DFT results

HSE06 ΔSCF on r2SCAN+rVV10 geometries predicts that a C atom (in a molecule with no bond to the surface; bonded to N and 3 C; one of 2 alike) of intact adsorbed SiH2(NHtBu)2 on α-Al$_{2}$O$_{3}$ (0001) (hydroxylated, bridging OH: 15.3 nm⁻²) (at a coverage of 0.73/nm²) (remark: not checked against measurements) has a core-level C 1s binding-energy shift (relative to C bonded to N and 3 C in gaseous SiH2(NHtBu)2) of -0.77 eV.
HSE06 on r2SCAN+rVV10 geometries gives P42/nmc tetragonal ZrO$_{2}$:(La,F), La on 6.25% of cation sites, F on 3.12% of anion sites (cell and ions relaxed to zero stress, single Zr$_{30}$La$_{2}$O$_{62}$F$_{2}$ SQS cell) (remark: not checked against measurements) a theoretical band gap (counting any defect levels) of 5.66 eV.
B3LYP-D4/C-PCM gives the second saddle point along the path for aqueous-phase Si–N cleavage by OH⁻ in a Si(OH)$_{3}$–NHSiH$_{3}$ cluster representing silicon nitride (4 further explicit waters, etchant at 1 mol/L, associative path; at this point: H transfer) a Si-N distance (bond to the leaving group) of 1.924 Å and a magnitude of the imaginary frequency of 1078 cm-1.
r2SCAN + T-matrix and Boltzmann transport predicts that Se on a lattice site ($\mathrm{Se_{Si}}$) in silicon (Si) (neutral charge state, defect density 1×10²⁰ cm⁻³) (remark: this method missed its lab check; rough, as its electronic state depends on the k-points; sensitive to a small gap between the defect's levels) has a lattice thermal conductivity at 200 K of 94.3 W/(m K), a lattice thermal conductivity at 400 K of 53.4 W/(m K) and a lattice thermal conductivity at 600 K of 38.4 W/(m K).
B2GP-PLYP-D3(BJ)//ωB97X-D3(BJ) predicts that the gas-phase dissociative ionization e⁻ + SbCl2(NEtMe) → SbCl2 + NEtMe⁺ (rearranged) + 2 e⁻ (remark: not checked against measurements) has a thermochemical threshold energy at 0 K of 7.60 eV.
r2SCAN on HSE06 geometries predicts that a Pt substitutional on Ga ($\mathrm{Pt_{Ga}}$) in gallium nitride (GaN) (charge -1, spin 1, about C3v symmetry, nucleus: Pt with 4 N at 2.09 to 2.18 Å, part of the defect and with the most spin) (remark: transition-metal guests' couplings missed their lab check; much of the isotropic part may be the PAW potential's error; the orbital term is left out, and may be large; in a test radical the isotropic part was over 25% off the all-electron value) has an isotropic ¹⁹⁵Pt hyperfine coupling a of -219 MHz.
ωB97M-V with measured sublimation enthalpies gives the reaction of WOF$_{4}$(g) with 3 HCOOH(g) to give W(s), 3 CO$_{2}$(g), H$_{2}$O(g) and 4 HF(g) (remark: this method missed its lab check) a reaction enthalpy at 298 K of 0.98 eV.
ωB97M-V/SMD//B3LYP-D4 predicts that the aqueous cleavage of the Si-Si bond of Si(OH)$_{3}$-Si(OH)$_{3}$ (a cluster model of silicon) by water (in neat water with 3 additional explicit waters, associative route) (remark: this method missed its lab check; the change with temperature is unreliable) has a Gibbs energy barrier at 80 °C (largest rise from the reactants or any minimum reached first) of 118.5 kJ/mol, a log10 of the Eyring rate per bond in s⁻¹ (80 °C, in pure water) of -4.7, a Gibbs energy barrier at 160 °C (largest rise from the reactants or any minimum reached first) of 134.9 kJ/mol and a log10 of the Eyring rate per bond in s⁻¹ (160 °C, in pure water) of -3.3.
r²SCAN predicts that a Si dangling bond (backed by three N) with added H near the interface of Si3N4 on GaN(1-100) (5.0 Å into the amorphous Si3N4 from interface 2) (remark: one site in one model; a lower structure may be missing; not checked against measurements) has a binding energy (positive if bound) relative to a free H atom (Fermi level at the CBM of GaN) of 3.25 eV.
PBEsol ΔSCF on r2SCAN+rVV10 geometries predicts that an N atom (in C8H20N2Si; bonded to H, C and Si) of reacted SiH2(NHtBu)2 (split into C8H20N2Si (on O and Ru) and 2 × H (on Ru)) on Ru(0001) with a quarter monolayer of atomic oxygen adsorbed at hcp hollows in a (2×2) arrangement (at a coverage of 0.57/nm²) (remark: not checked against measurements; other products may be lower) has a core-level N 1s binding-energy shift (relative to N bonded to H, C and Si in gaseous SiH2(NHtBu)2, after adding the adsorbate-free surface's work function) of -0.63 eV.
HSE06 on r2SCAN+rVV10 geometries predicts that ZrO$_{2}$ (polar orthorhombic, Pca2_1) with Mg on 3.12% of cation sites and O-site vacancies of which 1.56% of O sites are compensating and 3.12% uncompensated (stress-free, single Zr$_{31}$MgO$_{61}$ special quasirandom structure, collective polarization reversal through the nonpolar tetragonal intermediate) has a theoretical band gap (at the transition state) of 2.24 eV.
ωB97M-V//ωB97X-D3(BJ) gives the initial complex formed between In(CH$_{3}$)$_{2}$Cl and HCl in the gas phase before protolytic cleavage to In(CH$_{3}$)Cl$_{2}$ and CH$_{4}$ (calculated as a singlet) (remark: not checked against measurements) an enthalpy at 298 K relative to the separated reactants of -30.7 kJ/mol.